Computed values

AlB₃N₄ (Pmm2), under 1.5 GPa pressure | GFN1-xTB (tight binding) | volume per atom: 10 Å3/atom